Formula  Space group  System  Functional  Remark  Result
gaseous MoCl5(SMe2)⁻  -  triplet, anion of: pentachloro(dimethyl sulfide)molybdenum  ωB97X-D3(BJ)  -  Hirshfeld charge on the Mo atom 0.48 e; least positive Hirshfeld charge on one Cl atom -0.36 e; most positive Hirshfeld charge on one Cl atom -0.27 e; Hirshfeld charge on the dimethyl sulfide ligand 0.08 e; Hirshfeld spin population on the Mo atom 1.62; lowest Hirshfeld spin population on one Cl atom 0.04
gas-phase dissociative ionization e⁻ + W(CO)5(CNMe) → W(CO)5 + CNMe⁺ + 2 e⁻  -  CNMe: methyl isocyanide  B2GP-PLYP-D3(BJ)//ωB97X-D3(BJ)  not checked against measurements  thermochemical threshold energy at 0 K 13.59 eV
Pt(111) (clean surface)  -  reaction MoCl5 → MoCl4* + Cl* at a full inhibitor layer of acetic acid (bound by AcOH → C2H3O2* + ½ H2; 7.2 per nm²), supercell area of 1.67 nm²  rev-vdW-DF2//r2SCAN+rVV10  not checked against measurements; a surface atom is drawn up, over an unknown barrier; includes a rearrangement of the surface; the inhibitors move aside, over an unknown barrier  reaction energy (from the separated reactants to the adsorbed products) 0.15 eV
pristine (0001) facet of α-phase Al2O3  -  C atom (bonded to 3 C and Pt) of intact adsorbed Pt(MeCp)Me3, adsorbate coverage of 0.73 per nm²  PBEsol ΔSCF on r2SCAN+rVV10 geometries  not checked against measurements  core-level C 1s binding-energy shift (relative to C bonded to 3 C and Pt in gaseous Pt(MeCp)Me3) 0.02 eV
the reaction H2* → 2 H* on Si/Ti-terminated C54-TiSi2(131) (axes a < b < c)  -  -  optB88-vdW//rev-vdW-DF2  the same calculation in rev-vdW-DF2 missed its lab check  activation barrier from the adsorbed reactant 0.51 eV; energy of the transition state relative to the gas-phase reactant 0.13 eV
amorphous In-Ga-Zn-O (In:Ga:Zn = 2:1:2)  -  O atom (bonded to 1 In, 1 Ga and 2 Zn; 3.24 Å from the defect) at interstitial H (charge -1; as a hydroxyl; nearest metals Zn at 2.3 Å, Ga at 2.5 Å, Ga at 2.5 Å, Zn at 2.6 Å and Zn at 2.8 Å)  HSE06 on r2SCAN geometries  such values missed their lab check; a learned potential made the glass; metals trap two of the electrons, and in HSE06 such forms are almost never as stable as charge +1  quadrupole coupling C_Q of ¹⁷O 1.48 MHz
hydrogen-passivated silicon (001) 2×1 surface having SB steps with rebonded edge atoms  -  reaction H* + H* → H2(g) (recombinative desorption) at two neighbouring rebonded atoms at a step's foot (Ge-H and Ge-H), surface supercell of 4.73 nm²  r2SCAN+rVV10  this method missed its lab check on barriers  activation barrier 1.66 eV; reverse barrier (from the adsorbed products) 0.02 eV; overall barrier (largest rise from any state to a later one, desorption included) 1.69 eV
gaseous Cr(PF3)3  -  -  PBE0-D3(BJ)  a ground state's spin is unsure  energy of the singlet relative to the quintet 34.5 kJ/mol; energy of the triplet relative to the quintet 64.3 kJ/mol
Mo(110) (clean surface)  -  acetone adsorbed, supercell area of 1.12 nm²  transition-state theory on r2SCAN+rVV10  the adsorbed molecule has a nearly broken bond  Arrhenius activation energy of molecular desorption (250 °C) 2.11 eV; log10 of the prefactor of molecular desorption in s⁻¹ (250 °C) 18.7; log10 of the rate constant of molecular desorption in s⁻¹ (150 °C) -6.5; log10 of the rate constant of molecular desorption in s⁻¹ (250 °C) -1.7; log10 of the rate constant of molecular desorption in s⁻¹ (350 °C) 1.6; log10 of the rate constant of molecular desorption in s⁻¹ (450 °C) 3.9
polar orthorhombic (Pca21) Hf0.5Zr0.5O2 with C on 12.5% of the cation sites  -  stress-free, one quasi-random Hf14Zr14C4O64 cell, single domain, axis 1 the long one and 3 along the polarization as counted from fluorite  DFT-PBEsol  not checked against measurements  elastic constant C11 247 GPa; elastic constant C22 284 GPa; elastic constant C33 306 GPa; elastic constant C23 100 GPa; elastic constant C13 101 GPa; elastic constant C12 111 GPa
free-standing (01-11) film of 3 cation layers cut from hexagonal (P-3m1) La2O3  -  indexing cell: 3.9 × 3.9 × 6.1 Å, adsorbates: none  r2SCAN+rVV10  not checked against measurements  mean bond length in cation layer 1 (counted from the surface, mean of both faces) 2.408 Å; mean bond length in cation layer 2 (counted from the surface, mean of both faces) 2.449 Å
Ta on Hf's site in free-standing monolayer 1T-HfS2  -  -  DFT-HSE06  such sites, shapes and spins missed their lab check  net spin moment (charge +1) 0.0 μB; distance from the Ta atom to its nearest neighbour, S (charge +1) 2.45 Å; Bader charge of the Ta atom (charge +1) 2.33 e; net spin moment (charge 0) 1 μB; distance from the Ta atom to its nearest neighbour, S (charge 0) 2.46 Å; Bader charge of the Ta atom (charge 0) 2.11 e
gas-phase reaction Ta(NtBu)(NEtMe)3 → Ta(NtBu)(NEtMe)2 + NEtMe  -  -  a collision-limit estimate on ωB97M-V//PBE0-D3(BJ)  not checked against measurements  log10 of an upper bound on the high-pressure rate constant in s⁻¹ (200 °C) -20.9; log10 of an upper bound on the high-pressure rate constant in s⁻¹ (300 °C) -13.6; log10 of an upper bound on the high-pressure rate constant in s⁻¹ (400 °C) -8.5
ZnF2(110)  -  reaction Zn* + 2 F* + HCl(g) → Zn vacancy + ZnFCl(g) + HF(g) at a top Zn atom (originally bonded to 5 F), cell area 1.65 nm²  r2SCAN+rVV10  this method missed its lab check on which materials etch  overall reaction energy per atom removed 3.36 eV
gas-phase reaction La(OEt)3 → LaH(OEt)2 + MeCHO  -  -  CCSD(T)//PBE0-D3(BJ)  not checked against measurements  reaction enthalpy at 298 K 242.9 kJ/mol
tetragonal germanium dioxide  -  Ge-site Hf (Hf(Ge))  DD-RSH-CAM  -  distance from the Hf atom to its nearest neighbour, O (charge +2) 1.92 Å; displacement of the Hf atom from the lattice site (charge +2) 0.50 Å; distance from the Hf atom to its nearest neighbour, O (charge 0) 2.03 Å; displacement of the Hf atom from the lattice site (charge 0) 0.00 Å
reaction AlH3(N(CH3)3)* → AlH3* + N(CH3)3* on Al-terminated θ-CuAl2(001)  -  -  rev-vdW-DF2  -  Al-N distance in the transition state (breaking bond) 3.39 Å; magnitude of the transition state's imaginary frequency (rigid slab) 42 cm-1; net Bader charge on the adsorbate in the transition state -0.94 e; zero-point correction to the forward barrier -0.11 eV
[Pd(NH3)(H2O)3]2+ = [Pd(NH3)(OH)(H2O)2]+ + H+ (aqueous)  -  -  DLPNO-CCSD(T)/CBS//B3LYP-D4 plus ωB97M-V/SMD solvation with no outer waters and a literature proton hydration energy  the same calculation in ωB97M-V/SMD missed its lab check; the method's mean absolute error on like measurements is 4.4 log units  pKa at 25 °C 0.0
rhodium  Fm-3m  freestanding NW (wire axis ∥ [110], D = 0.44 nm), 3-atom repeat unit  PBEsol on rescaled r2SCAN geometries  the relaxation wasn't fully converged  density of states at the Fermi level 2.67 states/(eV atom)
Al(CH3)* + H* → Al* + CH4* on Al/Ir-terminated IrAl(110)  -  -  r2SCAN+rVV10//rev-vdW-DF2  the same calculation in rev-vdW-DF2 missed its lab check  activation barrier from the separately adsorbed reactants 2.04 eV
reaction RuCp2(g) + 20 H2O(g) → Ru(s) + 10 CO2(g) + 25 H2(g)  -  -  rev-vdW-DF2  this method missed its lab check, putting depositions too far uphill  electronic reaction energy 7.86 eV; reaction free energy with each gas at 1 bar (200 °C) -3.49 eV; reaction free energy with each gas at 1 bar (300 °C) -4.95 eV; reaction free energy with each gas at 1 bar (400 °C) -6.48 eV
gas-phase reaction BiF2 → BiF + F  -  -  ωB97M(2)//PBE0-D3(BJ)  not checked against measurements; spin-orbit coupling is treated only roughly  bond dissociation enthalpy at 298 K 363.3 kJ/mol
reaction TaCp(CO)* → Ta(CO)* + (Cp)* on Si-terminated TaSi2(10-12)  -  -  rev-vdW-DF2  this method missed its lab check; the surface itself rearranges; the barrier may be too low, as DFT didn't follow the whole path; a much lower path may exist; DFT didn't follow the whole path  activation barrier from the adsorbed reactant 3.52 eV
reaction CH3OH* → CH3* + OH* on Ir(111) precovered with 1.9 (EtCp) per nm²  -  A = 1.61 nm²  rev-vdW-DF2  not checked against measurements  reaction energy (each species adsorbed separately) -0.11 eV